the second transition state in the aqueous cleavage of the Si-C bond of Si(OSiH3)(OH)2-CH3 (a cluster model of a low-k organosilicate) by HF with H3O⁺, 3 further explicit waters, etchant at 1 mol/L, its parts already together, associative path; at this point: Si-C breaks and 2 H transfers
functional: B3LYP-D4/C-PCM
silicon–carbon separation along the bond to the leaving group: 2.032 Å
magnitude of the unstable-mode frequency: 1135 1/cm

intermediate in the aqueous cleavage of the Si-C bond of Si(OH)2F-CH2SiH3 (a cluster model of SiC or SiCO) by water (helped by ethylenediamine), 3 further explicit waters, etchant at 1 mol/L, associative path; at this point: adduct
functional: B3LYP-D4/C-PCM
silicon–carbon separation along the bond to the leaving group: 1.889 Å